DFT results

Within r2SCAN+D3(BJ)-ATM, an InSc2N(001) slab (Cmcm, orthorhombic) (11.2 Å film) is found to have a surface energy of 1.25 J/m2.